P-substituted SiGe (F-43m, 3.12% P occupancy on the Ge site, 7.3×10²⁰ cm⁻³), ordered alloy, periodic array of neutral dopants, at the undoped r2SCAN lattice, no spin-orbit coupling
functional: r²SCAN
remark: the same calculation in HSE06 missed its lab check
calculated doping-induced band gap change between the host-like band edges: -0.011 eV

CHCCHCHCHO* dissociation to CHCCHCHCO* + H* at the (110) surface of molybdenum
functional: harmonic transition-state theory on r2SCAN+rVV10//rev-vdW-DF2
remark: the same calculation in rev-vdW-DF2 missed its lab check on barriers
log10 k$_f$(200 °C) in s⁻¹: 11.3
log10 k$_f$(300 °C) in s⁻¹: 11.6
log10 k$_f$(400 °C) in s⁻¹: 11.9
log10 of the reverse rate constant in s⁻¹ at 300 °C, per site at unit coverages: 4.8
log10 of the reactive sticking coefficient at 300 °C: 0.0

interstitial Al atom in phosphosilicate glass with P/Si ratio 1/8, Fermi level at mid-gap
functional: r2SCAN+rVV10 on r2SCAN geometries
remark: not checked against measurements; the glass is a bond-switching model
most stable charge state: 1 e

a-InGaZnO (In:Ga:Zn = 1:1:2), O atom (bonded to 2 In, 1 Ga and 1 Zn; 2.58 Å from the defect) at an O vacancy (charge 0; the missing O was bonded to 1 In, 1 Ga and 2 Zn; nearest metals Zn at 1.6 Å, In at 1.9 Å, Zn at 2.3 Å, Ga at 2.5 Å and Zn at 3.2 Å)
functional: LAK on r2SCAN geometries
remark: such values missed their lab check; a learned potential made the glass; it may ionize in a larger cell; includes a lasting rearrangement of the glass
electric quadrupole coupling constant C_Q of the O-17 nucleus: -3.07 MHz

Si$_{32}$C$_{16}$O$_{48}$H$_{32}$ model of organosilicate glass (SiCOH) in which one bridge in four is CH$_2$, one CH4 molecule, at one cell's bottleneck, in a ring of 8 Si, 2 C and 6 O atoms, centred 1.49 Å from the nearest atom of the undisturbed glass, closest contact H to H 2.07 Å
functional: PBE0-D3(BJ) on r2SCAN+rVV10 geometries
remark: not checked against measurements; the glass is a bond-switching model
permeation barrier (highest point on the lowest-barrier path through the glass, relative to the free gas): 0.82 eV
migration barrier from the lowest-energy site to the highest saddle point on the most favorable path through the glass: 1.13 eV

bimolecular gas-phase exchange MoOCl$_3$ + BH$_3$ → MoH(O)Cl$_2$ + BH$_2$Cl
functional: PBE0-D3(BJ)//ωB97X-D3(BJ)
remark: not checked against measurements
transition-state enthalpy at 298 K (relative to the separated reactants, doublet path, step 2 of 2): -83.8 kJ/mol

SiH$_3$SiH$_2$ on O-precovered Ru(0001) (11.8 O/nm²), 1.02 nm² cell
functional: rev-vdW-DF2
remark: this method missed its lab check on clean surfaces; an adsorbate has partly split; an adsorbed state may be short-lived
adsorption energy relative to that on the clean surface (positive = destabilized): 3.60 eV

one N2 molecule on free-standing monolayer 1H-MoS2 with one S vacancy in the upper face, chemisorbed
functional: rev-vdW-DF2 on r2SCAN+rVV10 geometries
remark: one such state, which may not be the lowest
total magnetic moment μ$_{tot}$ (spin contribution): 2 μ_B

hydrogen interstitial (H_i) in a-InGaZnO$_4$ quenched at a rate of 270 K/ps, 168-atom sample no. 1, Fermi level at the conduction band minimum, against ½H2
functional: HISS
remark: a learned potential made the glass; the activation energy is too high, to judge by measurements
formation energy of the most stable site plus percolation barrier for migration, charge +1: 0.89 eV

reaction Al(C2H5)2(Cp)* → Al(C2H5)(Cp)* + C2H5* on Al/Ni-terminated NiAl(110)
functional: harmonic transition-state theory on optB88-vdW//rev-vdW-DF2
remark: the same calculation in rev-vdW-DF2 missed its lab check on barriers
log10 k$_f$(200 °C) in s⁻¹: 11.5
log10 k$_f$(300 °C) in s⁻¹: 11.8
log10 k$_f$(400 °C) in s⁻¹: 12.0
log10 of the reverse rate constant in s⁻¹ at 300 °C, per site at unit coverages: 9.4
log10 of the reactive sticking coefficient at 300 °C: 0.0

SiMe2Cl2 adsorbed on α-cristobalite SiO2(101) with 2.4 OSiMe3 and 2.4 OH per nm², coverage 0.61 per nm², intact
functional: rev-vdW-DF2//r2SCAN+rVV10
remark: not checked against measurements; one of several forms of this termination
adsorption energy (negative if bound): -0.38 eV

cleavage of the Co(OH)–Cl bond in gas-phase CoCl(OH)
functional: PBE0-D3(BJ)//ωB97X-D3(BJ)
remark: not checked against measurements
BDE at 0 K: 4.48 eV